Computed values

When C at the coincidence interface of Cu(111) with two sheets of 2H-MoS2 (one solute atom per 1.04 nm², matched at 19:12 surface cells, rotated by 6.6°, MoS2 strained by -0.2% and -0.2%) is calculated with r2SCAN+rVV10 (remark: not checked against measurements; an idealized interface, with no sites tried inside the MoS2), the impurity segregation energy at the preferred site with respect to an interstitial position in bulk Cu (negative = exothermic) is -0.23 eV.
When B solute in the Σ19 (331)/[1-10] symmetrical tilt grain boundary of fcc Cu (Cu substitutional site, 0.9 Å off the boundary plane, 1 solute/1.11 nm²) is calculated with r²SCAN (remark: this method missed its lab check), the solute binding energy relative to an interstitial site in bulk Cu, negative if bound is -0.58 eV.
When nitrogen at the coincidence-lattice interface between the (001) faces of Cu and TiN (most stable interstitial site, solute density one per 0.83 nm², cells matched 13:9 at the surfaces, in-plane twist 33.7°, TiN strains 1.5% and 1.5%) is calculated with r²SCAN (remark: not checked against measurements; an idealized interface, with no sites tried inside the TiN), the solute binding energy relative to an interstitial site in bulk Cu, negative if bound is -1.80 eV.